According to r²SCAN+rVV10, one Pd atom adsorbed on Si(111) with each topmost Si atom capped by a single F (remark: the adatom is metastable, as it's lower once it enters or rearranges the surface; it lies within the top layers, so is no ordinary adatom; an idealized termination) has a nearest-neighbor Si distance at the lowest-energy site of 2.38 Å, an adatom height at the lowest-energy site, relative to the outermost atom of the clean surface of -1.46 Å and an abs(μ_spin) on the adatom (Hirshfeld, lowest site) of 0.00 Bohr magnetons.
At the r²SCAN+rVV10 level, one Cr atom adsorbed on bare NiSi(010) (Pnma, b < a and b < c) (remark: the thin slab distorts; the surface is metastable, as it has a lower form) shows an adatom–Si bond length (shortest) at the lowest-barrier diffusion transition state of 2.41 Å, a h_TS of the easiest hop (zero at the clean surface's outermost atom) of 1.60 Å, a Bader charge at the saddle point of the lowest-barrier hop of 0.57 e and an adatom spin moment magnitude (Hirshfeld) at the lowest-barrier hopping saddle point of 4.28 Bohr magnetons.